{"formula": "ordered MnSn0.5Ge0.5", "sg": "I4mm, tetragonal", "case": "ε_biax = +3% in the (001) plane, all other strains zero", "xc": "HISS", "remark": "doubtful: the cells may be in different spin or electronic states, so their differences needn't come from the stated change", "density of states N(E) averaged over approximately EF ± 0.2 eV [states/eV per atom]": 0.169, "average Fermi velocity [10⁵ m/s]": 3.321, "strain energy per atom [meV atom⁻¹]": -10.71, "⟨σ∥⟩ (tension positive) [GPa]": 6.188}
{"formula": "ZnCoSe2", "sg": "P-4m2", "xc": "LDA", "remark": "not the ground state", "density of states N(E) averaged over approximately EF ± 0.2 eV [states/eV per atom]": 0.972, "average Fermi velocity [10⁵ m/s]": 1.878, "electron spin polarization in an energy window around EF [%]": -42.64, "highest spin magnetic moment among all atomic sites [μ_B]": 1.966}
{"formula": "Co2Al3", "sg": "P-3m1", "case": "+2% biaxial strain in the (11-20) plane", "xc": "HSEsol", "density of states N(E) averaged over approximately EF ± 0.2 eV [states/eV per atom]": 0.527}
{"formula": "PdPt2Ta", "sg": "Pmmn, orthorhombic", "xc": "LDA", "density of states N(E) averaged over approximately EF ± 0.2 eV [states/eV per atom]": 0.442}
{"formula": "Ga4PdSc5", "sg": "P4/mmm, tetragonal", "xc": "GGA-PBEsol", "density of states N(E) averaged over approximately EF ± 0.2 eV [states/eV per atom]": 0.434, "VRH shear modulus G [GPa]": 39.50, "Young's modulus (Voigt–Reuss–Hill average) [GPa]": 103.5, "elastic stiffness c11 [GPa]": 114.2, "elastic stiffness c12 [GPa]": 82.43, "elastic stiffness c13 [GPa]": 78.20}
{"formula": "S2Se2TaW", "sg": "R3m, rhombohedral", "xc": "rev-vdW-DF2", "density of states N(E) averaged over approximately EF ± 0.2 eV [states/eV per atom]": 0.442}
{"formula": "In2NZn", "sg": "Cmcm, orthorhombic", "xc": "GGA-PBEsol", "density of states N(E) averaged over approximately EF ± 0.2 eV [states/eV per atom]": 0.211}
{"formula": "NbS2Se2V", "sg": "P-3m1, trigonal", "xc": "rMS-RPBEl", "density of states N(E) averaged over approximately EF ± 0.2 eV [states/eV per atom]": 0.570, "electron spin polarization in an energy window around EF [%]": 39.38, "highest spin magnetic moment among all atomic sites [μ_B]": 1.327}
{"formula": "TiCuFeAl", "sg": "F-43m", "xc": "GGA-PBEsol", "density of states N(E) averaged over approximately EF ± 0.2 eV [states/eV per atom]": 0.784, "average Fermi velocity [10⁵ m/s]": 3.233, "VRH shear modulus G [GPa]": 68.45, "Young's modulus (Voigt–Reuss–Hill average) [GPa]": 181.6, "elastic stiffness c11 [GPa]": 224.4, "elastic stiffness c12 [GPa]": 150.0}
{"formula": "CoGeRuZr", "sg": "F-43m, cubic", "xc": "HSE", "density of states N(E) averaged over approximately EF ± 0.2 eV [states/eV per atom]": 0.236, "electron spin polarization in an energy window around EF [%]": 99.65, "highest spin magnetic moment among all atomic sites [μ_B]": 1.519}
{"formula": "Ru3Ir2Ni2", "sg": "R-3m", "case": "+2% biaxial strain in the (10-10) plane, other dimensions held", "xc": "HSE", "density of states N(E) averaged over approximately EF ± 0.2 eV [states/eV per atom]": 0.865}
{"formula": "AuCu2Hg", "sg": "I-4m2, tetragonal", "xc": "WC", "density of states N(E) averaged over approximately EF ± 0.2 eV [states/eV per atom]": 0.278, "average Fermi velocity [10⁵ m/s]": 12.25}